Simulation summary

[r2SCAN ΔSCF on r2SCAN+rVV10 geometries] hydroxylated wz-ZnO(0001) (5.6 μ-OH nm⁻²), Zn atom (in C2H5Zn; bonded to C, and to 2 O of the surface) of reacted ZnEt2 (split into C2H5Zn (on O) and C2H5 (on Zn)), adsorbed at a surface density of 0.92 × 10¹⁴ per cm² (remark: its lab check passed, but had no case like this; the slab has an unscreened polarization field; other products may be lower): relaxation contribution to the Zn 2p3/2 chemical shift with respect to the substrate peak = 0.12 eV